Computed values

rev-vdW-DF2 run on Ir(acac)(CO)2 adsorbate on iridium (111) with an B precoverage of 23.0 per nm², 1.61 nm² cell, acac: acetylacetonate (remark: the layer has a lower arrangement that the search missed; the search may have missed a lower arrangement of the layer) finished: shortest adsorbate-to-substrate Ir–B bond distance = 2.22 Å, shortest adsorbate-to-substrate C–B bond distance = 1.62 Å, shortest adsorbate-to-substrate O–B bond distance = 1.40 Å, maximum C–C bond distance in the adsorbate = 1.56 Å, adsorbate Ir–O bond length = 2.24 Å, r_max(C–O), adsorbate-internal bonds = 1.41 Å